DFT results

r²SCAN-L run on tetragonal CrPd4Au4 (I4/mmm), neutral boron interstitial, 27-atom simulation cell, with respect to the elemental phases (remark: not the ground state; doubtful: it includes the strain energy of another functional's geometry) finished: defect formation energy = 0.34 eV
BEEF-vdW run on triclinic Ge15Si (P1), neutral missing germanium atom (site 11 of 15), 32-atom cell, Ge-rich growth conditions (remark: doubtful: it includes the strain energy of another functional's geometry) finished: defect formation energy = 1.76 eV
HSE06 hybrid DFT run on orthorhombic Ti2NbSi6 (C222), neutral niobium on the silicon site (10-fold site), 36-atom simulation cell, with respect to the elemental phases (remark: doubtful: it includes the strain energy of another functional's geometry) finished: defect formation energy = 2.00 eV
DFT-LDA run on trigonal Zr6CN2 (P-31m), neutral missing zirconium atom, 27-atom simulation cell, with respect to the elemental phases (remark: doubtful: it includes the strain energy of another functional's geometry) finished: defect formation energy = 4.09 eV
r2SCAN meta-GGA run on MgRuNiAl (F-43m), neutral Mg-on-Ni antisite, 32-atom cell, from the pure elements finished: defect formation energy = 0.99 eV
SevenNet-0 (machine-learned potential) run on trigonal La9Co2Sn3 (P-3m1), neutral missing lanthanum atom (13-fold site), 28-atom simulation cell, with respect to the elemental phases finished: defect formation energy = 0.98 eV
DFT (PBEsol) run on rhombohedral RbZn4P3 (R-3m), neutral oxygen interstitial, 32-atom simulation cell, with respect to the elemental phases finished: defect formation energy = -2.01 eV
r2SCAN meta-GGA run on rhombohedral Sc4RhZnGa2 (R-3m), neutral missing zinc atom, 32-atom simulation cell, with respect to the elemental phases finished: defect formation energy = 1.35 eV